Computed values

β-silicon nitride, Mg on the Si site (Mg$_{\mathrm{Si}}$), charge-neutral, N↑ − N↓ = 2
functional: HSE
remark: its small supercell probably lowers the symmetry; the force constants are rough
Mg–N stretching force constant for the 2 nearest N neighbors: 12.5 eV/Å²
Mg–N bond-stretching force constant k (3rd closest N atom): 10.0 eV/Å²
k$_{stretch}$(Mg–N) for the 4th nearest N: 7.7 eV/Å²